As2Se3 [C2/m], Ti_i
functional: DD-RSH-CAM
remark: this charge state isn't settled
nearest-neighbor Ti-Se distance (charge state -2): 2.33 angstrom